We ran RPBE on adsorbed Ni cluster of size n = 2 on Cu(100) (lowest-energy geometry found, no chemical reaction with the support) (remark: the same calculation in r2SCAN+rVV10 missed its lab check) and found that its island binding energy per atom with respect to well-separated adatoms (> 0 if bound) is 0.22 eV, its energy required to detach a single atom from the cluster onto the bare surface as an isolated adatom is 0.45 eV, its E_form per atom (vs. bulk metal) is 0.95 eV and its binding energy per atom relative to free atoms (positive = bound) is 3.18 eV.
When Pt/β-Si3N4(0001) (single adatom, clean surface) (without surface reaction) is calculated with r2SCAN+rVV10 (remark: this method missed its lab check; the surface is metastable, as it has a lower form), the −E_ads, relative to the free atom (positive for stable adsorption) is 5.59 eV.
When B32 LiCd (relaxed using the r2SCAN functional) is calculated with PBEsol + Boltzmann transport with a constant mean free path (remark: the same calculation in r2SCAN missed its lab check), the apparent carrier conc. n_Hall at 295 K (from magnitude of avg. RH) is 9.53 ×10²² cm⁻³ and the Hall mobility at 295 K divided by the mean free path in nm is 0.644 cm2/V·s.
We ran optB88-vdW//rev-vdW-DF2 on the reaction RuO(EtCp)* → Ru(EtCp)* + O* on Ru(0001) (remark: this method puts whole depositions too far uphill) and found that its ΔE_rxn (species adsorbed separately) is -0.61 eV.